{"formula": "amorphous oxide of In and Ga in the atomic ratio 1:5", "case": "O atom (bonded to 1 In and 2 Ga; 2.97 Å from the defect) at an O vacancy (charge 0; the missing O was bonded to 1 In and 2 Ga; nearest metals Ga at 1.5 Å, Ga at 1.7 Å, In at 2.2 Å, Ga at 3.5 Å and Ga at 3.6 Å)", "xc": "HSE06 on r²SCAN geometries", "remark": "such values missed their lab check; a learned potential made the glass", "nuclear quadrupole coupling constant C_Q of ¹⁷O [MHz]": 5.18}
{"formula": "amorphous-phase GeSe2", "case": "one CH4 molecule, at one cell's bottleneck, in a ring of 10 Ge and 10 Se atoms, centred 2.56 Å from the nearest atom of the undisturbed glass, closest contact H to Se 2.61 Å", "xc": "PBE0-D3(BJ) on r²SCAN+rVV10 geometries", "remark": "not checked against measurements; a learned potential made the glass", "percolation barrier for permeation through the glass, measured from the free gas [eV]": 0.44, "percolation barrier for diffusion through the glass, measured from the deepest site [eV]": 0.70}
{"formula": "gaseous Ni((CH3)3CNH)Cl", "xc": "r²SCAN-D4//ωB97X-D3(BJ)", "remark": "the singlet is spin-contaminated, so the true gap may be twice this", "S–T gap (E_singlet − E_triplet) [kJ mol⁻¹]": 40.0}
{"formula": "ZrO2 (orthorhombic, Pca21, polar) with 1.56% of the anions replaced by N and 1.56% by H", "case": "relaxed lattice, Zr32O62NH simulation cell", "xc": "r²SCAN+rVV10", "Z*(Zr), mean [e]": 5.36, "Z*(O), mean [e]": -2.70, "Z*(N), mean [e]": -3.36, "Z*(H), mean [e]": -0.98}